Computed values

DFT (r2SCAN) gives Al2Ga2Au5 (#2) an ε2^inter(0.5 eV) of 84, an ε2^inter(0.75 eV) of 70, an ε2^inter(1 eV) of 50, an ε2^inter(1.25 eV) of 36, an ε2^inter(1.5 eV) of 31 and an ε2^inter(2 eV) of 24.
DFT (r2SCAN) gives La6IrPd5 (Immm) an ε2^inter(0.5 eV) of 33, an ε2^inter(0.75 eV) of 12, an ε2^inter(1 eV) of 7.4, an ε2^inter(1.25 eV) of 12, an ε2^inter(1.5 eV) of 17 and an ε2^inter(2 eV) of 18.
DFT (r2SCAN) predicts that AlPdY2 (#225) has an ε2^inter(0.5 eV) of 40, an ε2^inter(0.75 eV) of 17, an ε2^inter(1 eV) of 9.5, an ε2^inter(1.25 eV) of 9.7, an ε2^inter(1.5 eV) of 12 and an ε2^inter(2 eV) of 11.
DFT (r2SCAN) predicts that half-Heusler MgAuSn (F-43m) has an ε2^inter(3 eV) of 22 and an ε2^inter(5 eV) of 5.2.